| compound | symmetry | system | theory | remark | result |
|---|---|---|---|---|---|
| Pt6CaB2 | P6/mmm | (10-11) surface plane, 3.6 Å film | DFT-PBEsol | - | E_vac − E_F 4.99 eV |
| ZrSr5BaO8 | Immm | - | DFT-PBEsol | doubtful | m_h* (harmonic average over directions) 1.003 m_e |
| AgPt12Mg3 | P4/mmm | neutral Pt vacancy (site 2 of 5), 32-atom cell, from the pure elements | DFT-HSE06 | doubtful: it includes the strain energy of another functional's geometry | E_f 1.36 eV |
| Hf2ZrTiSe8 | P2 | sheet, 1 layer | HSE06+D3 | - | cleaving energy 0.26 J m⁻² |
| Mn3P | I-4 | (110) surface plane, 12.4 Å film | DFT-PBEsol | doubtful | nearest-neighbor distance averaged over all atoms 2.238 Å; geometric slab thickness excluding atomic radii 10.93 Å; shortest interatomic distance 2.209 Å |
| ordered AgInTe1.75Se0.25 | P1 | - | MS0 | doubtful: it includes the strain energy of another functional's geometry | ΔH_mix relative to AgInTe2 (P21) and AgInSe2 (P21) 2.737 meV atom⁻¹ |
| RuCo3Eu2Si4 | C222 | - | SevenNet-l3i5 (machine-learned potential) | - | volume per atom 16.0 Å3/atom |
| Co6AlGe | P4/mmm | neutral Al-on-Co antisite (site 3 of 3), 32-atom cell | DFT-r2SCAN | - | avg. 1NN radial relaxation around the defect (+ outward, − inward) 0.064 Å; largest displacement of a host atom 0.127 Å |
| Bi2Sb2S3 | R-3m | - | r2SCAN+D3(BJ) | - | calculated gap between the highest occupied and lowest unoccupied levels 0.000 eV |
| PtZrHfSe6 | P3m1 | neutral antisite Pt on the Se sublattice (site 5 of 6), 36-atom cell, from the pure elements | r2SCAN+rVV10 | - | E_f 1.92 eV |
| Rh2Ni5Al7 | P2/m | neutral Al-on-Ni antisite (site 2 of 3), 28-atom cell, from the pure elements | DFT-PBEsol | - | E_f 1.56 eV |
| Ba2TmCu3O6 | P4/mmm | (101) surface, 7.3 Å film | SevenNet-l3i5 (machine-learned potential) | - | specific surface energy 0.77 J m⁻² |
| Cd2Zn6S5Te3 | P3m1 | In substituting for Zn (site 5 of 6), 1 in 18 | DFT-r2SCAN | - | unit-cell parameter a 4.089 Å; lattice parameter c 27.25 Å; doped-site bond distance d_avg, averaged over the 4 nearest neighbours 2.711 Å; relative change in volume per atom 1.695 % |
| AlRh2Ta | I4/mmm | (100) surface plane, 8.1 Å film | DFT-PBEsol | - | density of states within about 0.2 eV of the Fermi energy 0.683 states/eV per atom |
| MoV6 | R-3 | (11-20) surface plane, 11.1 Å film | DFT-HSE06 | - | density of states within about 0.2 eV of the Fermi energy 0.967 states/eV per atom |
| SnAg2STe2 | Cmc2_1 | (100) surface plane, 19.9 Å film | r2SCAN+D3(BJ) | - | calculated VBM–CBM gap 0.49 eV |